Simulation summary

Tetrakis(dimethylamido)molybdenum adsorbed on amorphous SiO2 film surface with an areal OH density of 4.1/nm² (1.45 nm² periodic slab model) was studied in r2SCAN+rVV10 (remark: one patch of a glass that a learned potential made; the slab has a lower form), where its shortest N–H distance between the molecule and the surface (N in the molecule, H in the surface) equals 1.60 angstrom and its net Bader charge on the adsorbed molecule equals 0.19 e.